Calculated properties

| formula | symmetry | system | functional | resistivity at 300 K [μΩ cm] |
|---|---|---|---|---|
| Ca₂Pd₃Cu intermetallic | R3̄m, No. 166 | fixed Ca₂Pd₃Ag cell | PBEsol | 12.2 |
| Ti₃Pt₂Ga intermetallic | P4/mmm, No. 123 | - | r²SCAN | 31.4 |
| WRu₄Al₃ intermetallic | P4/mmm, No. 123 | - | PBEsol | 10.5 |
| lanthanum copper germanide (La₂Cu₃Ge) | Pmm2, No. 25 | fixed La₂Zn₃Ge cell | r²SCAN | 62.1 |
| scandium palladium phosphide (ScPd₅P) | P4/mmm, No. 123 | - | PBEsol | 19.5 |
| IrNiCu₂ intermetallic | Pmm2, No. 25 | - | PBEsol | 16.4 |
| NiAl₂ intermetallic | P2₁/m, No. 11 | - | PBEsol | 20.4 |
| niobium tungsten ruthenium carbide (NbWRuC₃) | Amm2, No. 38 | - | PBEsol | 41.9 |